Computed values

Calculations on TiMo₂RuN₄ (P-3m1) with GAM yield a calculated band gap of 0.00 eV. Calculations on a film with its surfaces parallel to the (100) planes of TaRuRhGe (about 8 Å thick) with PBEsol yield a calculated band gap of 0.00 eV. With r²SCAN, we obtain for a (1 0 0)-oriented surface of BaMg₂AuAg (I4mm) (6.7 Å film) a calculated band gap of 0.00 eV. Calculations on a (0 0 1)-oriented surface of Au₆Sn₂Bi (C2/c) (7.0 Å film) with HSE06 yield a calculated band gap of 0.00 eV. With HSE06, we obtain for a (11-20)-oriented surface of MgBe₂P₂ (P-3m1) (10.9 Å film) a calculated band gap of 1.62 eV. Calculations on a (10-11)-oriented surface of RuCo₆ (R-3) (4.1 Å film) with PBEsol+DMFT yield a calculated band gap of 0.00 eV. With HSE06, we obtain for HgZn₂SSe₂ (Cm) a calculated band gap of 1.04 eV. With HSE06, we obtain for a (1 0 0)-oriented surface of RbO₂F₂ (C2/m) (10.0 Å film) a calculated band gap of 0.00 eV. With rev-vdW-DF2, we obtain for the (10-10) surface of CuPd6AuSn4 (P-3m1) (3.9 Å film) a calculated band gap of 0.00 eV. Calculations on a film with its surfaces parallel to the (110) planes of SrCaAuAg (about 8 Å thick, with Zn for the outermost Ag) with r²SCAN yield a calculated band gap of 0.00 eV. Calculations on a (0 1 0)-oriented surface of V₄NiGa (Cmmm) (6.2 Å film) with HSE06 yield a calculated band gap of 0.00 eV. Calculations on the (10-10) surface of Au2Cu3In (P-62m) (8.5 Å film) with r²SCAN yield a calculated band gap of 0.00 eV. Calculations on a (1 0 0)-oriented surface of Pb₃Sn₂S₄Se (I4mm) (8.3 Å film) with HISS+SOC (remark: doubtful: the cells may differ in a second way, such as a distortion that only some of them made, so their differences needn't come from the stated change) yield a calculated band gap of 1.27 eV. With HSE06, we obtain for HfZr4C4N (I4/mmm) a calculated band gap of 0.00 eV. With HSEsol, we obtain for a freestanding sheet of MnSn₂O₂Cl₂ (C2/m) (2 layers) (remark: not the ground state) a calculated band gap of 2.79 eV. With HISS, we obtain for WNi2 (P6/mmm) a calculated band gap of 0.00 eV.